Computed values

| Formula | Symmetry | Case | Method | Remark | Result |
|---|---|---|---|---|---|
| LiBS2 | P3m1 | - | rev-vdW-DF2 | - | computed direct gap Eg,dir 1.080 eV |
| ZrTiN2 | R-3m | +1.6% (0001) biaxial strain | SevenNet-l3i5 (machine-learned potential) | - | atomic volume 11.1 Å3/atom |
| SnGe | F-43m | at 6 GPa | PET-OMat-S (machine-learned potential) | - | atomic volume 27.1 Å3/atom |
| Ge2ZrTiO6 | Fm-3m | - | MACE-MPA-0 (machine-learned potential) | without LO-TO splitting | top zone-centre optical mode 837 cm⁻¹ |